r²SCAN run on Mg₈RuAu₂ [Immm] finished: 4d-projected local density of states at the Fermi level per eV per ruthenium atom = 0.93, 5d-projected local density of states at the Fermi level per eV per gold atom = 0.034
r2SCAN+rVV10 run on Ba₂MgBr₆ [P2₁/c] finished: hole mass 19° off the a-axis = 0.92 mₑ, hole effective mass along the b axis = 3.9 mₑ, hole effective mass mh* at 19° from the (001) normal = 6.0 mₑ
r2SCAN+rVV10 run on Rb₂Hg₂PdBr₈ [C2/m] finished: G-modulus = 7.9 GPa, Young's modulus = 20.4 GPa, Poisson's ratio ν = 0.30, volumetric mass density = 5.41 g/cm^3, B = 16.2 GPa, universal elastic anisotropy index = 0.96
r²SCAN run on Sr₂Pd₃PtGe₄ [P4̄m2] finished: E_form = -0.74 eV per atom